Calculated properties

r2SCAN on r2SCAN+rVV10 geometries gives a surface Al atom (bonded to 3 O, and to C of the adsorbate; 0.4 Å above the adsorbate-free surface's top heavy atom; one of 2 alike) beside intact adsorbed AlMe2Cl on bare α-Al2O3 (0001) substrate (θ = 0.73 nm⁻²) an Al Bader charge (ground state) of 2.46 e, a Bader charge on core-ionised Al, counting the hole's positive charge of 2.85 e and a range of initial-state Al 2p3/2 core-level shifts among like atoms (max − min) of 0.07 eV.